Compound & System & Theory & Remark & Result \\
\hline
substitutional Ge on the Ti site 4.2 Å below the Si-terminated C49-TiSi$_2$(021) surface & a < c < b axis convention & rev-vdW-DF2 & this method missed its lab check on pure metals; the real surface would probably be partly covered by its own adatoms & Ge_Ti defect formation energy with chemical potentials from solid Ge and solid Ti 4.68 eV \\
Rh in place of one Ti atom 0.8 Å below the Si/Ti-terminated TiSi(210) surface & axes b < c < a & BEEF-vdW on rescaled rev-vdW-DF2 geometries & the same calculation in rev-vdW-DF2 missed its lab check on pure metals & Rh_Ti defect formation energy with chemical potentials from solid Rh and solid Ti 0.39 eV; solute segregation energy (zero at the corresponding site 5.1 Å deep, negative where this site is more stable) -0.75 eV \\